Computed values

| Formula | Space group | Case | Theory | Result |
|---|---|---|---|---|
| BaLa2Zn3 | P4/mmm | neutral Zn vacancy (13-fold site), 24-atom cell | GGA-PBEsol | N(E) within ~0.4 eV of EF 0.954 states/eV per atom |
| Al5Co2Ru3 | No. 10 | - | v2-sregTM | N(E) within ~0.4 eV of EF 0.650 states/eV per atom |
| MnAl12 | Im-3 | Sn substituting for Al, 1 in 24 | GGA-PBEsol | N(E) within ~0.4 eV of EF 0.316 states/eV per atom |
| Al3IrPd2Y3 | No. 157 | Pt atom occupying a Pd lattice site (Pt_Pd), on 1 of 6 sublattice sites | GGA-PBEsol | N(E) within ~0.4 eV of EF 0.697 states/eV per atom |
| RuRh6Pd | P4/mmm | - | LAK | N(E) within ~0.4 eV of EF 1.202 states/eV per atom |
| Ir4MnRu | No. 10 | - | TASK | N(E) within ~0.4 eV of EF 0.776 states/eV per atom; spin polarization near the Fermi level 21.30 %; maximum atom-resolved spin moment 3.680 Bohr magnetons |
| Ge11Sn | No. 146 | - | HISS | N(E) within ~0.4 eV of EF 0.008 states/eV per atom |
| CoFeNi2 | No. 164 | - | GGA-PBEsol | N(E) within ~0.4 eV of EF 1.101 states/eV per atom; spin polarization near the Fermi level -51.47 %; maximum atom-resolved spin moment 2.421 Bohr magnetons |
| Co2MoNbTa2 | No. 42 | - | GGA-PBEsol | N(E) within ~0.4 eV of EF 0.949 states/eV per atom |
| Hf5Sb2Sn | No. 15 | Ge atom occupying a Sn lattice site (Ge_Sn), on 1 of 4 sublattice sites | HSE | N(E) within ~0.4 eV of EF 0.522 states/eV per atom |
| Au8Rh | No. 139 | - | GGA-PBEsol | N(E) within ~0.4 eV of EF 0.559 states/eV per atom |
| CuO | No. 131 | neutral Cu vacancy (V_Cu), 32-atom simulation cell, +1.5% equibiaxial strain parallel to (001) | revTPSS | N(E) within ~0.4 eV of EF 0.510 states/eV per atom |
| B2Fe2NbTa | No. 38 | neutral Ta vacancy (V_Ta), 30-atom host supercell | HISS | N(E) within ~0.4 eV of EF 0.213 states/eV per atom; spin polarization near the Fermi level -10.82 %; net spin magnetic moment per cell 25.75 Bohr magnetons; maximum atom-resolved spin moment 3.165 Bohr magnetons |
| CrB-type BNb | No. 63 | - | r2SCAN+rVV10 | N(E) within ~0.4 eV of EF 0.228 states/eV per atom |
| Cu2Sc2Zn3 | No. 12 | Cd atom occupying a Zn lattice site (Cd_Zn) (12-fold site), on 1 of 12 sublattice sites | HSE | N(E) within ~0.4 eV of EF 0.445 states/eV per atom |
| La3Mg4Sc | No. 123 | - | AM05 | N(E) within ~0.4 eV of EF 1.078 states/eV per atom |
| Hf2Sb | I4/mmm | Bi substituting for Sb, 1 in 16 | HSE12s | N(E) within ~0.4 eV of EF 0.581 states/eV per atom |
| Cu4Ti | No. 62 | - | vdW-DF3-opt1 | N(E) within ~0.4 eV of EF 0.423 states/eV per atom |
| Fe14CoPt | Pm-3m | neutral Fe vacancy (site 1 of 3), 32-atom cell | r²SCAN | N(E) within ~0.4 eV of EF 0.569 states/eV per atom; spin polarization near the Fermi level -54.22 %; net spin magnetic moment per cell 78.2 Bohr magnetons; maximum atom-resolved spin moment 3.014 Bohr magnetons |
| BaSr2Cu3As3 | R32 | - | MS-B86bl | N(E) within ~0.4 eV of EF 0.226 states/eV per atom; formation energy referenced to the P-6m2 phases of SrCuAs and BaCuAs 7.443 meV per atom |
| Ti4Cu2O | Fd-3m | Ni substituting for Cu, 1 in 8 | HSE | N(E) within ~0.4 eV of EF 0.320 states/eV per atom; spin polarization near the Fermi level -9.85 %; net spin magnetic moment per cell 10.37 Bohr magnetons; maximum atom-resolved spin moment 0.503 Bohr magnetons |
| AuPd5Sr8 | No. 82 | neutral Au-on-Pd antisite defect (Au_Pd) (site 2 of 2), 28-atom host supercell | HISS | N(E) within ~0.4 eV of EF 0.434 states/eV per atom |
| Mg5Rh6Sn | No. 12 | neutral C interstitial defect (C_i), 36-atom host supercell | HSE | N(E) within ~0.4 eV of EF 0.257 states/eV per atom |
| CuRhSi2Zr | No. 119 | - | r2SCAN+D3(BJ)-ATM+SOC | N(E) within ~0.4 eV of EF 0.451 states/eV per atom |
| Al5Ni | No. 140 | Si atom occupying an Al lattice site (Si_Al) (10-fold site), on 1 of 40 sublattice sites | r²SCAN | N(E) within ~0.4 eV of EF 0.273 states/eV per atom |
| Pt3Au | C2/m | - | GGA-PBEsol | N(E) within ~0.4 eV of EF 1.162 states/eV per atom |
| MoPt2 | No. 63 | - | v2-sregTM | N(E) within ~0.4 eV of EF 0.583 states/eV per atom |
| Ca2Ga3InRh4 | No. 115 | neutral Rh-on-Ga antisite defect (Rh_Ga) (5-fold site), 30-atom host supercell | r2SCAN+SOC | N(E) within ~0.4 eV of EF 0.497 states/eV per atom |
| CuNb2Ti | No. 99 | neutral Ti-on-Nb antisite defect (Ti_Nb) (next to 2 Cu, 8 Nb and 4 Ti), 32-atom host supercell | GGA-PBEsol | N(E) within ~0.4 eV of EF 1.043 states/eV per atom |
| Ga3Mg | No. 139 | - | HSE | N(E) within ~0.4 eV of EF 0.312 states/eV per atom |
| A15 IrV3 | - | - | WC | N(E) within ~0.4 eV of EF 0.824 states/eV per atom |
| YSc2Zn | P4mm | neutral Sc vacancy (13-fold site), 32-atom cell | GGA-PBEsol | N(E) within ~0.4 eV of EF 1.376 states/eV per atom |